Simulation summary

[r²SCAN+rVV10 with HSE06 band edges] wurtzite CdSe [P63mc], interstitial Pt (remark: a lower state may be missing; spin-orbit coupling matters here, and is left out; less sure for a partly filled d or f shell; a charge may not be stable): double donor level (1+/2+) above E_v = 0.26 eV, double donor level (1+/2+) below E_c = 1.32 eV
[DD-r²SCAN] α-Al₂O₃ [R3̄c, no. 167], bismuth replacing aluminum, spin state with total moment 1 μB for defect charge +1 and 0 μB for defect charge 0: donor level (0/1+) above E_v = 3.80 eV, donor level (0/1+) below E_c = 6.35 eV
[HISS] Si2N2O [Cmc21], P on Si's site, net spin 0 μB at charge +1 and 1 μB at charge 0 (remark: one charge is never the lowest (negative U); this method missed its lab check): donor level (0/1+) above E_v = 6.08 eV, donor level (0/1+) below E_c = 1.35 eV
[rev-vdW-DF2] monolayer puckered GeS (free-standing) containing Se_S (remark: an unsure charge correction; such values missed their lab check): transition level (2-/0) above E_v = 2.25 eV, transition level (2-/0) below E_c = -0.59 eV, absolute (0/-2) transition level (vacuum level = 0) = -2.91 eV
[HSE] HfZrO4 [Pc], Mg on Hf's site next to a vacancy of O, on the O site with 2 Hf + 2 Zr neighbours at a mean 2.19 Å, net spin 1 μB at charge -1 and 0 μB at charge -2, in a metastable form at charge -1: double acceptor level (2-/1-) above E_v = 4.34 eV, double acceptor level (2-/1-) below E_c = 1.28 eV
[DD-RSH-CAM] rhombohedral BaTiO₃, yttrium replacing titanium (remark: this method missed its lab check): transition level (1-/1+) above E_v = 1.35 eV, transition level (1-/1+) below E_c = 3.84 eV
[HSE06 on r²SCAN geometries] added Sn atom in hydrogenated amorphous silicon carbide with 42% H (SiC:H), cell average, taking the minimum-energy configuration from each cell (remark: not checked against measurements; the glass is a bond-switching model): double donor level (1+/2+) above E_v = 0.39 eV, donor level (0/1+) above E_v = 0.57 eV
[HSE] cubic Y₂O₃, interstitial nickel atom (remark: a lower state may be missing; less sure for a partly filled d or f shell; the host's gap may be too narrow; this method missed its lab check): double donor level (1+/2+) above E_v = 2.81 eV, double donor level (1+/2+) below E_c = 2.84 eV, donor level (0/1+) above E_v = 3.84 eV, donor level (0/1+) below E_c = 1.82 eV
[DD-RSH-CAM] 3C-SiC [F4̄3m, no. 216], interstitial gold atom (remark: a lower state may be missing; spin-orbit coupling matters here, and is left out; less sure for a partly filled d or f shell; the guest may have taken a host atom's site; this method missed its lab check): double donor level (1+/2+) above E_v = 0.78 eV, double donor level (1+/2+) below E_c = 1.67 eV
[r²SCAN] GaN, pair made of phosphorus replacing nitrogen and a vacancy on the nitrogen sublattice, spin-polarized, total moment 0 μB at charge state +1 and 1 μB at charge state 0, not the lowest-energy structure but a metastable one at charge state +1 (remark: this method missed its lab check): donor level (0/1+) above E_v = 2.05 eV, donor level (0/1+) below E_c = 0.32 eV
[PBEsol on r²SCAN geometries] Ge_i in a-Si:H ([H] = 10 at.%), cell average, taking the minimum-energy configuration from each cell (remark: not checked against measurements; a learned potential made the glass; charge or spin leaves the guest in some cells; a charge between them is left out, as it didn't stay on the guest): transition level (0/2+) above E_v = 0.13 eV
[r²SCAN with HSE06 band edges] orthorhombic Si₂CN₄ [Aea2, no. 41], lanthanum replacing carbon (remark: less sure for a partly filled d or f shell; an unsure finite-size correction; a charge may not be stable; the host's gap may be too narrow; this method missed its lab check): double donor level (1+/2+) above E_v = 1.73 eV, double donor level (1+/2+) below E_c = 4.04 eV